Simulation summary

With RPBE + a wind-force scattering model, we obtain for the exchange of a host Os atom with a neighboring Os vacancy in OsSi (No. 221) (jump distance 2.94 Å, fractional displacement (1, 0, 0)) (remark: the same calculation in r2SCAN missed its lab check; the scattering model may not suit this case; its sign is often wrong in transition metals) a wind effective valence times resistivity, K, with the current parallel to the atomic jump (negative sign for a wind force along the electron flow) of -595 μΩ-cm.

Calculations on the jump of one host Si atom into a neighboring Si vacancy in ScSi (Cmcm) (3.99 Å jump with fractional vector -1, 0, 0) with r2SCAN + a wind-force scattering model (remark: this method missed its lab check; not relaxed in its magnetic state; its sign is often wrong in transition metals) yield a wind effective valence times resistivity, K, with the current parallel to the atomic jump (negative sign for a wind force along the electron flow) of -210 μΩ-cm.

With LAK + a wind-force scattering model, we obtain for the exchange of a host Si atom with a neighboring Si vacancy in ZrSi (No. 63) (jump distance 3.76 Å, fractional displacement (0, 0, -1)) (remark: the same calculation in r2SCAN missed its lab check; its sign is often wrong in transition metals) a wind effective valence times resistivity, K, with the current parallel to the atomic jump (negative sign for a wind force along the electron flow) of 221 μΩ-cm.

Calculations on the exchange of a host Ru atom with a neighboring Ru vacancy in Ru$_2$Si (No. 62) (jump distance 2.69 Å, (Δx, Δy, Δz) = (-0.5, 0, -0.08) fractional, symmetry-equivalent Ru 4c start and end sites, d$_{NN}$(Ru-Si) = 2.45 Å) with PBEsol + a wind-force scattering model (remark: the same calculation in r2SCAN missed its lab check; its sign is often wrong in transition metals) yield a wind effective valence times resistivity, K, with the current parallel to the atomic jump (negative sign for a wind force along the electron flow) of 371 μΩ-cm.

With PBEsol + a wind-force scattering model, we obtain for the vacancy-mediated jump of one Ir solute atom into an adjacent vacant Mo site in Mo (No. 229) (jump distance 2.73 Å, fractional displacement (0.5, 0.5, 0.5)) (remark: the same calculation in r2SCAN missed its lab check; its sign is often wrong in transition metals) a wind effective valence times resistivity, K, with the current parallel to the atomic jump (negative sign for a wind force along the electron flow) of -199 μΩ-cm.

With RPBE + a wind-force scattering model, we obtain for the exchange of a host Si atom with a neighboring Si vacancy in NiSi$_2$ (No. 225) (jump distance 2.69 Å, fractional displacement (0, 0, 0.5)) (remark: the same calculation in r2SCAN missed its lab check; the real crystal may never be dilute in its defects; its sign is often wrong in transition metals) a wind effective valence times resistivity, K, with the current parallel to the atomic jump (negative sign for a wind force along the electron flow) of -74 μΩ-cm.

With RPBE + a wind-force scattering model, we obtain for the vacancy-mediated jump of one Ir solute atom into an adjacent vacant Ru site in Ru (No. 194) (jump distance 2.7 Å, fractional displacement (1, 1, 0)) (remark: the same calculation in r2SCAN missed its lab check; its sign is often wrong in transition metals) a wind effective valence times resistivity, K, with the current parallel to the atomic jump (negative sign for a wind force along the electron flow) of 54 μΩ-cm.

With PBEsol + a wind-force scattering model, we obtain for the vacancy-mediated jump of one Al solute atom into an adjacent vacant Rh site in Rh (No. 225) (jump distance 2.69 Å, fractional displacement (0, 0.5, 0.5)) (remark: the same calculation in r2SCAN missed its lab check; its sign is often wrong in transition metals) a wind effective valence times resistivity, K, with the current parallel to the atomic jump (negative sign for a wind force along the electron flow) of 51 μΩ-cm.

With LAK + a wind-force scattering model, we obtain for the exchange of a host Rh atom with a neighboring Rh vacancy in RhAl (No. 221) (jump distance 2.98 Å, fractional displacement (1, 0, 0)) (remark: the same calculation in r2SCAN missed its lab check; the scattering model may not suit this case; its sign is often wrong in transition metals) a wind effective valence times resistivity, K, with the current parallel to the atomic jump (negative sign for a wind force along the electron flow) of 87 μΩ-cm.

With RPBE + a wind-force scattering model, we obtain for the exchange of a host Nb atom with a neighboring Nb vacancy in Nb$_3$Al (No. 223) (jump distance 3.18 Å, fractional displacement (-0.25, 0.5, -0.25)) (remark: the same calculation in r2SCAN missed its lab check; the lattice has imaginary phonons in one or more functionals; its sign is often wrong in transition metals) a wind effective valence times resistivity, K, with the current parallel to the atomic jump (negative sign for a wind force along the electron flow) of -51 μΩ-cm.

Calculations on the exchange of a host Al atom with a neighboring Al vacancy in Os$_2$Al$_3$ (No. 139) (diffusion step of 2.68 Å between crystallographically equivalent Al sites, Wyckoff position 4e, displacement -0.5, -0.5, 0.11 in lattice coordinates) with PBEsol + a wind-force scattering model (remark: the same calculation in r2SCAN missed its lab check; its sign is often wrong in transition metals) yield a wind effective valence times resistivity, K, with the current parallel to the atomic jump (negative sign for a wind force along the electron flow) of -119 μΩ-cm.

Calculations on the exchange of a host Si atom with a neighboring Si vacancy in TiSi$_2$ (No. 63) (diffusion step of 3.15 Å between Si sites, from 4c (closest atom Si, 2.38 Å away) to 4c (closest atom Si, 2.51 Å away), displacement 0, -0.19, 0.5 in lattice coordinates) with LAK + a wind-force scattering model (remark: the same calculation in r2SCAN missed its lab check; the scattering model may not suit this case; the calculated sign isn't robust; its sign is often wrong in transition metals) yield a wind effective valence times resistivity, K, with the current parallel to the atomic jump (negative sign for a wind force along the electron flow) of -17 μΩ-cm.